crystal & symmetry & method & result \\
\hline
ordered CoSn1.5Si0.5 & Pn-3m, no. 224 & r²SCAN & calculated density 7.841 g/cm³; mean distance to the closest neighbouring atom 2.585 Å; a 5.969 Å; average distance from Si to its 4 nearest neighbors 2.585 Å; average distance from Sn to its 4 nearest neighbors 2.585 Å \\
Bi2Sb2SSeTe4 & Cm & r2SCAN+D3(BJ) & calculated density 6.820 g/cm³; mean distance to the closest neighbouring atom 2.907 Å; a 20.25 Å; b-axis lattice constant 4.237 Å; cell parameter along the c axis 7.340 Å; angle between the a and c axes of the conventional cell 97.22 ° \\
ZnLiRbO2 & P3m1, no. 156 & r²SCAN & calculated density 4.680 g/cm³; mean distance to the closest neighbouring atom 2.148 Å; a 3.392 Å; cell parameter along the c axis 6.757 Å; mean bond length between the Rb site and its 18 nearest neighbours 3.171 Å \\
La2Zn2GeSn & P-6m2, no. 187 & GGA-PBEsol & calculated density 6.949 g/cm³; mean distance to the closest neighbouring atom 2.775 Å; a 4.364 Å; cell parameter along the c axis 8.691 Å; mean bond length between the La site and its 12 nearest neighbours 3.327 Å \\